formula, space group, system, method, remark, result
"H-terminated Si(001)-(2×1) with a nearby top-layer Ga atom (one atom, nearest equivalent site not bonded to the reaction site)", -, "reaction H* + H* → H2(g) (recombinative desorption) at the two atoms of one dimer (Si-H and Si-H), no H on Ga, 2.36 nm² cell", RPBE//r2SCAN+rVV10, not checked against measurements, "E_rxn to fully separated products 1.79 eV; reaction energy, final state = products on the surface before desorption 1.80 eV; desorption energy of the volatile product -0.01 eV"
"hydroxylated monoclinic HfO2(-111), with 2.3 terminal OH and 2.3 bridging OH per nm²", -, "band of the scissor of CH2 bonded to C and Zn (one mode per cell) at the reacting site after the step O-H* + ZnEt2 → O-ZnEt* + C2H6, 1.3 nm² cell", rev-vdW-DF2, such values missed their lab check in r2SCAN+rVV10; the product may have lower forms, harmonic wavenumber 1408 cm-1
"methylated amorphous SiO2 (a model of SiOCH), with 2.8 Si-CH3 and 1.4 OH per nm²", -, "reaction C-H* + RuO4 → C-(RuO4·H)* at a full inhibitor layer of (dimethylamino)trimethylsilane (bound by SiMe3(NMe2) + H* → SiC3H9* + C2H7N; 0.7 per nm²), 1.45 nm² cell, gas at 10 Pa", transition-state theory on r2SCAN+rVV10, not checked against measurements; one patch of a glass that a learned potential made; the slab may have a lower form; with estimated vibrations, "Arrhenius Ea of the reaction from the adsorbed state at 250 °C 1.26 eV; log10 A (s⁻¹), reaction from the adsorbed state, 250 °C 11.8; log10 of the rate constant from the adsorbed state in s⁻¹ at 250 °C -0.3; decadic logarithm of the reverse reaction rate constant, k in s⁻¹, at 250 °C -1.6; log10 of the forward turnover frequency in s⁻¹ at 250 °C, neglecting the reverse reaction -6.8"
zinc blende SiGe, "F-43m, no. 216", "complex of the O interstitial and a Ge vacancy, an ordered alloy, charge 0, atom: O with 2 Si at 1.69 Å, part of the defect", PBEsol ΔSCF on r2SCAN geometries, "such values missed their lab check; one k-point can split like atoms by about 0.3 eV; less sure, as charge may have moved towards the hole", ΔEB(O 1s) relative to O_i (q = 0) 0.81 eV
Si₂₈B₂₄N₅₄C₈H₁₀ model of amorphous SiBCN with 8 at.% hydrogen, -, "reaction Si-N + HF → Si-F + H-N of one molecule with one Si-N bond, lowest found in a search over such bonds", PBE0-D3(BJ) on r2SCAN+rVV10 geometries, "barely checked against measurements; the glass is a bond-switching model; this glass's gap and easiest reactions may be those of defects; probably about 0.2 eV too low, to judge by coupled cluster on molecules; the molecule may have easier ways to react; the attacked bond doesn't fully break", TS energy (relative to the isolated molecule and bare glass) -0.61 eV
β-Si₃N₄(0001) surface terminated with 6.0 NH₂ and 6.0 NH per nm², -, "band of the symmetric N-H stretch of weakly hydrogen-bonded NH2 bonded to Si (3 modes per cell) at the reacting site before the step N-H* + Hf(OMe)4 → N-Hf(OMe)3* + MeOH, 1.5 nm² cell", PBEsol, not checked against measurements, IR band intensity per simulation cell (electric field along the surface normal) 7.4 km/mol
gas-phase reaction Rh(MeCp)(chd) → Rh(chd) + MeCp, -, "chd: 1,3-cyclohexadiene", ωB97M(2)//PBE0-D3(BJ), not checked against measurements; far from the other functionals; a structure keeps a stray imaginary mode, enthalpy of reaction at 298 K 486.3 kJ/mol
wurtzite CoO(0001) with 5.7 bridging OH per nm² (a model of cobalt's native oxide), -, "reaction [C2H3O2]* + Ru(EtCp)2 → EtCp* + [C2H3O2]Ru(EtCp)* (Ru(EtCp)2 = bis(ethylcyclopentadienyl)ruthenium) at a full inhibitor layer of acetic acid (bound by AcOH + OH* → C2H3O2* + H2O; 5.7 per nm²), less one molecule per cell,, 1.40 nm² cell, gas at 10 Pa", transition-state theory on rev-vdW-DF2//r2SCAN+rVV10, "not checked against measurements; from a constrained structure, not a true saddle; this method nearly closes the oxide's gap; with estimated vibrations", log10 of the rate constant from the adsorbed state in s⁻¹ at 250 °C -32.7
hydrogenated amorphous silicon carbide (SiC:H) with 42% H (modelled as Si40C44H60), -, "reaction Si-H + HF → Si-F + H2 of one molecule with one Si-H bond, at one 1.49 Å bond picked as typical, with the attacked Si bonded to 2 H and 2 C, and the leaving H to 1 Si, with the molecule beside it, before it reacts", r2SCAN+rVV10, the glass is a bond-switching model, Bader charge on the attacked Si atom 2.69 e; Bader charge on the leaving H atom -0.68 e; net Bader charge on the reacting molecule's F -0.79 e; q_Bader(transferred H) 0.70 e
Sc3NiC4, Immm, "r2SCAN structure, axes a < b < c", HSE06, -, Sharvin conductance per unit area through the (111) plane 0.278 ×10¹⁵ S/m²
individual Cu ad-atom on Cu(100) whose topmost layer has one in four atoms replaced by Cr, -, -, transition-state theory on PBEsol, "not checked against measurements; the added element's arrangement is assumed; the prefactor is assumed, and may be tenfold off", "atomic exchange rate per path, adatom with surface atom, at 25 °C 0.012 s⁻¹; atomic exchange rate per path, adatom with surface atom, at 100 °C 9.8 s⁻¹; atomic exchange rate per path, adatom with surface atom, at 250 °C 21000 s⁻¹; atomic exchange rate per path, adatom with surface atom, at 400 °C 1.5e+06 s⁻¹"
Ni(CO)2 adsorbed on Ni(111), -, -, rev-vdW-DF2, -, net Bader charge of the adsorbate -0.69 e; change in work function due to adsorption of one adsorbate per 0.85 nm² 0.39 eV; largest harmonic frequency of the adsorbed species 1514 cm-1
polar orthorhombic (Pca21) Hf0.5Zr0.5O2 with Sn on 6.25% of the cation sites, -, "stress-free, one quasi-random Hf15Zr15Sn2O64 cell, uniform polarization reversal through the tetragonal structure", r2SCAN, the same calculation in r2SCAN+rVV10 missed its lab check; real films switch at far lower fields, "intrinsic coercive field from the maximum slope of the switching path, forward 15.1 MV/cm; ideal coercive field from the steepest point of the switching energy profile, backward 14.2 MV/cm"
hafnon (hafnium silicate), -, "Sb at the Hf position, charge +1", r2SCAN, such values missed their lab check, average change in oxygen 1s binding energy from its perfect-crystal value for 4 atoms 2.0 Å from the defect center (initial-state approximation) 1.06 eV; average change in oxygen 1s binding energy from its perfect-crystal value for 4 atoms 2.2 Å from the defect center (initial-state approximation) 0.72 eV
beta-gallium oxide, "C2/m, no. 12", "O vacancy, on the O site with 3 Ga neighbours at a mean 1.91 Å, net spin 1 μB at charge +1 and 0 μB at charge 0, in a metastable form at charge 0", DD-r2SCAN + one-dimensional multiphonon theory with HSE06 coupling, "one charge is never the lowest (negative U); near or past the s-wave limit, so it only shows fast capture; such values missed their lab check badly, and real capture can be far faster", "direct NMP electron capture cross section, 300 K, charge state +1 1.7e-13 cm²"
Sr-substituted polar orthorhombic Hf₀.₅Zr₀.₅O₂ with Sr on 3.12% of cation sites and 1.56% of the O sites vacant to compensate it, -, "stress-free, one quasi-random Zr16Hf15SrO63 cell", LDA, not checked against measurements, a lattice parameter 5.207 Å; b-axis lattice parameter 5.003 Å; lattice parameter c 5.038 Å
HF + SiH(GeH₃)(SiH₃)₂ → SiHF(GeH₃)(SiH₃) + SiH₄ (in water), -, "undissociated molecules at 1 mol/L in pure water, no explicit solvent", PBE0-D3(BJ)/SMD//B3LYP-D4, checked against only a few measurements; the continuum hydrates HF too weakly, Gibbs free energy of reaction at 25 °C -70.1 kJ/mol
Au adatom on freestanding N-doped divacancy graphene with 4 N atoms substituted at the vacancy edge, -, -, rev-vdW-DF2 on r2SCAN+rVV10 geometries, the same calculation in r2SCAN+rVV10 missed its lab check, "maximum binding energy over all sites, relative to the free atom (positive = bound) 3.25 eV; energy of the lowest-energy site referenced to the adatom on the pristine sheet -2.87 eV"
polar orthorhombic (Pca21) Hf0.5Zr0.5O2 with Sc on 12.5% of the cation sites and Nb on 12.5% of the cation sites, -, "stress-free, one quasi-random Hf12Zr12Sc4Nb4O64 cell, uniform polarization reversal with oxygen crossing the cation planes, through Pbcm", HSE06 on r2SCAN+rVV10 geometries, not checked against measurements, energy barrier for polarization reversal 160.5 meV per formula unit
cubic silicon (Si), "Fd-3m, no. 227", "in biaxial tension in (110), equal strains in the plane, free along its normal", r2SCAN, -, d(Si–Si) of the most stretched bond at a biaxial strain of 22% 2.898 Å
a parallel bilayer of MgCl2 on H-MoTe2 in AbA BcA stacking, -, "sites lettered from the bottom, anions in capitals, strained to a common lattice", LDA, not checked against measurements, interlayer spacing d (between the facing atomic planes) 3.303 Å; electrostatic potential difference (vacuum above minus vacuum below) 182.4 mV; in-plane rigid-layer mode frequency 17.7 cm-1; layer-breathing phonon frequency with the layers treated as rigid 33.9 cm-1
HCl on GaN(0001) where there are three Cl to every four outermost Ga atoms, -, "coverage 0.95 per nm², intact", r2SCAN+rVV10, the slab has an unscreened polarization field, net Bader charge of the adsorbate -0.01 e; vacuum level shift upon adsorption 0.32 eV
titanium atom in place of aluminum at the Σ5 [001](210) symmetric tilt grain boundary in L12 Al₃Sc, -, "substituting for Al 3.9 Å from the boundary plane, one solute atom per 1.12 nm²", r2SCAN, not checked against measurements, "segregation energy E_seg (zero: solute substituting in bulk Al₃Sc, negative: bound) -0.33 eV"
dissociation of adsorbed cyclo[CCHCHCHCH] into cyclo[CCCHCHCH]* and H* on Al/Rh-terminated RhAl(110), -, -, harmonic transition-state theory on optB88-vdW//rev-vdW-DF2, the same calculation in rev-vdW-DF2 missed its lab check on barriers, "log10 of the rate constant of the forward reaction in s⁻¹ at 200 °C 7.5; log10 of the rate constant of the forward reaction in s⁻¹ at 300 °C 8.5; log10 of the rate constant of the forward reaction in s⁻¹ at 400 °C 9.3; lg(k_rev/s⁻¹) at 300 °C, site-normalised, unit coverages 6.1"
"hydroxylated α-Al2O3(0001), with 15.3 bridging OH per nm²", -, "band of the bend of OH bonded to two Al (the 2nd highest in wavenumber of 3 such; 2 modes per cell) at the reacting site before the step O-H* + SiMe3(NMe2) → O-SiMe3* + HNMe2, 1.4 nm² cell", rev-vdW-DF2, "not checked against measurements; less sure, as it couples to atoms that were held", IR band intensity per simulation cell (electric field along the surface normal) 4.9 km/mol
single layer of SnS-type SnS, -, "at -1% biaxial strain, relaxed from a polar start", r2SCAN+rVV10, not checked against measurements, length of the shortest Sn–S bond at the 5-coordinated Sn site 2.57 Å; maximum Sn–S bond length for Sn with coordination number 5 3.25 Å
regular Si-O bond near the interface of HfO2/SiO2 on Si(001), -, "1.7 Å into the amorphous SiO2 from interface 1, the upper (001) face of Si against SiO2, total charge 0, reaction: among the atoms of Si-O + H2, a step that breaks Hf-H and H-H and forms O-H and Si-H", HSE06, one path at one site in one model; not checked against measurements, "IS energy referenced to the separated reactants, neutral site and gas-phase H₂ -0.20 eV; relative energy of the final state (zero: separated neutral site and H₂ gas molecule) 1.74 eV"
aqueous cleavage of the Si-Si bond of SiH-Si under the dimer of a nine-atom cage cut from Si(100) and capped with H (a cluster model of silicon) by water, -, "3 further explicit waters, in pure water, direct path with no adduct", LC-ωPBE-D3(BJ)/SMD//B3LYP-D4, this method missed its lab check, largest free energy barrier at 25 °C measured from the reactants or any preceding minimum 140.7 kJ/mol; decadic logarithm of the Eyring–Polanyi rate per bond in s⁻¹ at 25 °C in neat water -11.9
dissociative ionization of gas-phase AlHBr by electron impact to give AlBr⁺ + H + 2e⁻, -, -, r2SCAN-D4//ωB97X-D3(BJ), not checked against measurements, reaction threshold energy from thermochemistry at 0 K 10.56 eV
InGaZnO4, P2/m, "Sn on Ga's site next to interstitial H, with its cations ordered, net spin 1 μB at charge +1 and 0 μB at charge 0, in a metastable form at charge +1", DD-r2SCAN + one-dimensional multiphonon theory with HSE06 coupling, "one charge is never the lowest (negative U); the pair isn't bound at some charges; one vibration describes it poorly; near or past the s-wave limit, so it only shows fast capture; such values missed their lab check badly, and real capture can be far faster", "direct NMP electron capture cross section, 300 K, charge state +1 5.8e-13 cm²"
cubic cuprous oxide (Cu₂O), "Pn-3m, no. 224", Cr interstitial, HSE06, a lower state may be missing; a further charge may be stable; this method missed its lab check, lowest thermodynamically stable charge state 0.00 e
Si(CH3)3(N(C(CH3)(NCH3))(CH3)) adsorbed on Co(0001), -, -, optB88-vdW//rev-vdW-DF2, the same calculation in rev-vdW-DF2 missed its lab check on binding energies, harmonic Gibbs free energy of adsorption at 10 Pa and 200 °C 0.23 eV; harmonic Gibbs free energy of adsorption at 10 Pa and 300 °C 0.58 eV; harmonic Gibbs free energy of adsorption at 10 Pa and 400 °C 0.92 eV